First-principles data

transition-state theory on r2SCAN+rVV10 run on methylated a-SiO2 representing SiOCH, with surface densities of 2.8 nm⁻² for Si-CH3 and 1.4 nm⁻² for OH, reaction O-H* + Si(nPr)Cl3 → O-Si(nPr)Cl2* + HCl (Si(nPr)Cl3 = trichloro(propyl)silane), 1.45 nm² cell, gas at 10 Pa (remark: this method missed its lab check on sticking probabilities; one patch of a glass that a learned potential made; the slab may have a lower form) finished: common logarithm of the net per-site reaction rate in s⁻¹ at 150 °C, competition from other reactions ignored = -8.4, common logarithm of the net per-site reaction rate in s⁻¹ at 250 °C, competition from other reactions ignored = -7.2, common logarithm of the net per-site reaction rate in s⁻¹ at 350 °C, competition from other reactions ignored = -6.4, common logarithm of the net per-site reaction rate in s⁻¹ at 450 °C, competition from other reactions ignored = -5.8
transition-state theory on HSE06-D3(BJ)//r2SCAN+rVV10 run on a-HfO2 slab with 6.7 surface OH per nm², reaction O-H* + butanal → O-(butanal·H)*, 1.19 nm² cell, gas at 10 Pa (remark: r2SCAN+rVV10 missed its lab check on sticking probabilities; includes a surface proton's move; one patch of a glass that a learned potential made; other bonds change too; the product can fall back, so it assumes a further step that takes 1 s; with estimated vibrations) finished: common logarithm of the net per-site reaction rate in s⁻¹ at 150 °C, competition from other reactions ignored = -6.0, common logarithm of the net per-site reaction rate in s⁻¹ at 250 °C, competition from other reactions ignored = -7.3, common logarithm of the net per-site reaction rate in s⁻¹ at 350 °C, competition from other reactions ignored = -8.3, common logarithm of the net per-site reaction rate in s⁻¹ at 450 °C, competition from other reactions ignored = -9.0
transition-state theory on optB88-vdW//r2SCAN+rVV10 run on clean (110) surface of tungsten, reaction MoCp2H2 → MoH(C5H5)2* + H* (MoCp2H2 = bis(cyclopentadienyl)dihydridomolybdenum) at a full inhibitor layer of (dimethylamino)trimethylsilane (bound by SiMe3(NMe2) → SiC5H14N* + ½ H2; 2.0 per nm²), 1.48 nm² cell, gas at 10 Pa (remark: not checked against measurements; from a constrained structure, not a true saddle; the inhibitors move aside, over an unknown barrier; the top may be a constrained point on the way into the layer; with estimated vibrations) finished: common logarithm of the net per-site reaction rate in s⁻¹ at 150 °C, competition from other reactions ignored = -5.2, common logarithm of the net per-site reaction rate in s⁻¹ at 250 °C, competition from other reactions ignored = -4.4, common logarithm of the net per-site reaction rate in s⁻¹ at 350 °C, competition from other reactions ignored = -3.9
transition-state theory on r2SCAN+rVV10 run on clean (111) surface of copper, reaction C6H4N3* + H2 → benzotriazole + H* at a full inhibitor layer of benzotriazole (bound by benzotriazole → C6H4N3* + ½ H2; 4.7 per nm²), 1.48 nm² cell, gas at 10 Pa (remark: this method missed its lab check on layers' densities and losses; other bonds change too) finished: common logarithm of the net per-site reaction rate in s⁻¹ at 150 °C, competition from other reactions ignored = -4.5, common logarithm of the net per-site reaction rate in s⁻¹ at 250 °C, competition from other reactions ignored = -2.7, common logarithm of the net per-site reaction rate in s⁻¹ at 350 °C, competition from other reactions ignored = -1.8, common logarithm of the net per-site reaction rate in s⁻¹ at 450 °C, competition from other reactions ignored = -1.2
transition-state theory on HSE06-D3(BJ)//r2SCAN+rVV10 run on a-Al2O3 slab with 7.2 surface OH per nm², reaction [C11H19O2]* + MoO2Cl2 → Cl* + [C11H19O2]MoO2Cl* at a full inhibitor layer of 2,2,6,6-tetramethyl-3,5-heptanedione (enol) (bound by Hthd + OH* → C11H19O2* + H2O; 1.8 per nm²), less one molecule per cell,, 1.11 nm² cell, gas at 10 Pa (remark: not checked against measurements; in the adsorbed product the ligand only bridges to the surface; one patch of a glass that a learned potential made; the product can fall back, so it assumes a further step that takes 1 s; the slab has a lower form; with estimated vibrations) finished: common logarithm of the net per-site reaction rate in s⁻¹ at 250 °C, competition from other reactions ignored = -6.5, common logarithm of the net per-site reaction rate in s⁻¹ at 400 °C, competition from other reactions ignored = -5.4, common logarithm of the net per-site reaction rate in s⁻¹ at 550 °C, competition from other reactions ignored = -6.7
transition-state theory on r2SCAN+rVV10 run on clean (0001) surface of ruthenium, reaction [C5H14NSi]* + RuCp2 → C5H5* + [C5H14NSi]Ru(C5H5)* (RuCp2 = bis(cyclopentadienyl)ruthenium) at a full inhibitor layer of (dimethylamino)trimethylsilane (bound by SiMe3(NMe2) → SiC5H14N* + ½ H2; 1.9 per nm²), 1.57 nm² cell, gas at 10 Pa (remark: not checked against measurements; from a constrained structure, not a true saddle; the final products' energy is unknown; with estimated vibrations) finished: common logarithm of the net per-site reaction rate in s⁻¹ at 150 °C, competition from other reactions ignored = -32.7, common logarithm of the net per-site reaction rate in s⁻¹ at 250 °C, competition from other reactions ignored = -26.5, common logarithm of the net per-site reaction rate in s⁻¹ at 350 °C, competition from other reactions ignored = -22.3
transition-state theory on ωB97M-V//r2SCAN+rVV10 run on a-Si3N4 surface bearing 4.3 NH2 groups and 4.3 NH groups per nm², reaction N-H* + Ru(EtCp)2 → N-Ru(EtCp)* + EtCpH (Ru(EtCp)2 = bis(ethylcyclopentadienyl)ruthenium) at a full inhibitor layer of 1,2,4-triazole (bound by triazole + NH2* → C2H2N3* + NH3; 3.4 per nm²), 1.16 nm² cell, gas at 10 Pa (remark: not checked against measurements; its edge-sharing tetrahedra may be unusually reactive; one patch of a glass that a learned potential made; the slab has a lower form; with estimated vibrations) finished: common logarithm of the net per-site reaction rate in s⁻¹ at 150 °C, competition from other reactions ignored = -30.9, common logarithm of the net per-site reaction rate in s⁻¹ at 250 °C, competition from other reactions ignored = -25.2, common logarithm of the net per-site reaction rate in s⁻¹ at 350 °C, competition from other reactions ignored = -21.4
transition-state theory on rev-vdW-DF2//r2SCAN+rVV10 run on amorphous RuO2 film on Ru(0001) bearing 3.8 OH/nm² (model of the native oxide on Ru), reaction OH* + AcOH → OAc* + H2O (AcOH = acetic acid), 1.57 nm² cell, gas at 10 Pa (remark: this method missed its lab check on sticking probabilities; an upper limit; its electronic state is in doubt; no saddle was found; one patch of a glass that a learned potential made; the path is probably at a poor site) finished: common logarithm of the net per-site reaction rate in s⁻¹ at 150 °C, competition from other reactions ignored = 4.5, common logarithm of the net per-site reaction rate in s⁻¹ at 250 °C, competition from other reactions ignored = 4.4, common logarithm of the net per-site reaction rate in s⁻¹ at 350 °C, competition from other reactions ignored = 4.3, common logarithm of the net per-site reaction rate in s⁻¹ at 450 °C, competition from other reactions ignored = 4.2